compound, case, functional, remark, result
cobalt at the coincidence-lattice interface of ruthenium (0001) with the titanium-terminated (111) face of TiN, "one solute atom per 1.01 nm², matched at 16:13 surface cells, rotated by 13.9°, TiN strained by 0.3% and 0.3%", r2SCAN, "not checked against measurements; an idealized interface, with no sites tried inside the TiN; the conductor would break within itself first", "solute free-surface segregation energy, Ru fracture surface vs bulk Ru substitutional site (negative if favourable) -0.40 eV"
Ta solute at the (11-21)[1-100] symmetrical tilt grain boundary in hcp Ru, one solute atom per 0.84 nm², r2SCAN, not checked against measurements; the host has moments that may be an artifact, "solute segregation energy at the fracture surface, lowest-energy site of both surfaces, relative to a substitutional site in bulk Ru (negative means attraction to the surface) -0.48 eV"
Cu at the coincidence interface of Ru(0001) with Ta-terminated WC-type TaN(0001), "one solute atom per 1.01 nm², matched at 16:13 surface cells, rotated by 13.9°, TaN strained by 2.2% and 2.2%", r2SCAN, "not checked against measurements; an idealized interface, with no sites tried inside the TaN; the host has moments that may be an artifact; the conductor would break within itself first", "free-surface segregation energy, solute on the TaN fracture surface, referenced to a substitutional site in bulk ruthenium (negative if bound) -1.14 eV"
interfacial Si at coincident Ru(0001)/w-AlN(000-1) (N-terminated), "one solute atom per 0.76 nm², matched at 4:3 surface cells, rotated by 30°, AlN strained by 0.5% and 0.5%", r2SCAN, "not checked against measurements; an idealized interface, with no sites tried inside the AlN; includes a transfer of charge that parted faces wouldn't have", "free-surface segregation energy, solute on the AlN fracture surface, referenced to a substitutional site in bulk ruthenium (negative if bound) -2.75 eV"